ruarsite (RuAsS) [P2_1/c], (001) facet, As-terminated, with S beneath, from the bulk band edges by hybrid DFT (HSE06) => ionisation energy 5.76 eV
HfxPt1−xSe2 (x = 0.857) [P-3m1], chemically disordered alloy by hybrid DFT (HSE06) => theoretical band gap Eg 1.18 eV
Pb2(SO4)F2 [C2/c], Dy on Pb's site by hybrid DFT (HSE06) (remark: 4f levels left out) => E(−1/+1) - E_VBM 4.05 eV, E_CBM - E(−1/+1) 1.00 eV
m-HfO2, Ca_{Hf}–Ti_{Hf} pair by DFT (r2SCAN) => association energy (positive if bound) for Ca_{Hf}⁻² + Ti_{Hf}⁰ ⇌ (Ca_{Hf}–Ti_{Hf})⁻² 0.30 eV, association energy (positive if bound) for Ca_{Hf}⁻² + Ti_{Hf}⁻¹ ⇌ (Ca_{Hf}–Ti_{Hf})⁻³ -0.29 eV
orthorhombic Sr3AlSb3 [Cmce], (100) facet, terminated by 2 Sr, with 2 Sb beneath by r2SCAN+rVV10 => directionally averaged tensile surface stress 0.5 N/m
tetragonal Ca2GeSiN4 [I-4], Al_{Si} by r2SCAN with HSE06 band edges => E(−1/0) - E_VBM 0.84 eV, E_CBM - E(−1/0) 4.16 eV
Ag2B2Se3S [C2], (210) surface, ending in Se over AgB2Se, from the bulk band edges by DFT (r2SCAN) => conduction band minimum below the vacuum level 3.58 eV
Tl5Te2Cl [I4/mcm], (001) surface, ending in half a plane of Cl over 2 Tl by r2SCAN+rVV10 => E_surf 0.26 J/m2
orthorhombic Mo2IrB2 [Pnnm], (010) facet, B-terminated, with Ir beneath by DFT (r2SCAN) => E_surf 2.87 J/m2
A-type La2O3, H_{i}–H_{i} pair by hybrid DFT (HSE06) (remark: shallow levels aren't counted) => most positive stable charge state 2 e, most negative stable charge state -2 e
tetragonal ErCo2B2 [I4/mmm], (103) facet, Co-terminated, with B beneath by DFT (r2SCAN) => outward shift δz of outer Co atoms with respect to mid-slab -0.18 Å
CuRuF6 [P-1], (010) surface, ending in F over 2 F, from the bulk band edges by DFT (r2SCAN) => ionisation energy 7.32 eV
tetragonal LaAgOTe [P4/nmm], Sm_{La}, in the growth that favours it most by r2SCAN with HSE06 band edges (remark: further charges may be stable) => formation energy with the Fermi level at midgap 0.15 eV
tetragonal SrAu2S2 [I4_1/amd], V_{Au} by r2SCAN+rVV10 with HSE06 band edges => E(−1/+1) - E_VBM 0.44 eV, E_CBM - E(−1/+1) 1.99 eV
monoclinic Fe2Se3S [Pm], (110) facet, SeS-terminated, with 2 Fe beneath, from the bulk band edges by DFT (r2SCAN) => ionisation energy 5.00 eV
SrMoxGe1−xO3 (x = 0.75) [P4/mmm], chemically disordered alloy by r2SCAN+U => ΔEf -2.60 eV per atom
hexagonal Ba5V3O12F [P6_3/m], Mo_{V} by r2SCAN with HSE06 band edges => zero-phonon line for hole capture in charge state 0 4.32 eV, relaxation energy for hole capture in charge state 0 1.44 eV, average vibrational quantum for hole capture by a center of charge 0 63 meV, lower limit of the Huang-Rhys parameter for hole capture at q = 0 22.9, ΔEb (classical, nonradiative hole capture, q = 0) 1.44 eV, vertical emission energy for radiative hole capture by the 0 state 2.88 eV
monoclinic Sc2S3 [C2/m], (10-1) facet, Sc2S3-terminated, with Sc2S3 beneath, from the bulk band edges by DFT (r2SCAN) => conduction band minimum below the vacuum level 4.48 eV
monoclinic BaGeSiS4 [P2_1/m], small hole polaron by r2SCAN+rVV10 => E_trap 0.30 eV, level energy relative to the VBM (E − E_VBM) 0.79 eV, lattice deformation energy 0.49 eV, migration barrier 0.06 eV
cubic In3AlAs4 [P-43m], As_{Al}, in the growth that favours it most by r2SCAN+rVV10 with HSE06 band edges => E_f(q = +2, EF = E_VBM) 0.40 eV, E_f(q = +1, EF = E_VBM) 0.74 eV, E_f(q = 0, EF = E_VBM) 1.47 eV, E_f(q = -1, EF = E_VBM) 3.21 eV
cubic Y2O3 [Ia-3], Ge on Y's site next to N on O's site by PBE0 => E(+3/+4) - E_VBM 1.65 eV, E(+1/+3) - E_VBM 2.23 eV, E(0/+1) - E_VBM 2.48 eV, E(−2/0) - E_VBM 4.49 eV
MnWO4 [P2/c], (011) surface, ending in O over Mn by r2SCAN+U => E_surf 0.90 J/m2
tetragonal AlPS4 [P-42c], small hole polaron by r2SCAN+rVV10 (remark: no self-trapped carrier was found) => E_trap 0.00 eV
monoclinic Y2Sc3Rh2 [C2/m], (100) facet, terminated by a half-occupied layer of Sc, with Sc and YRh beneath by DFT (r2SCAN) => E_surf 1.08 J/m2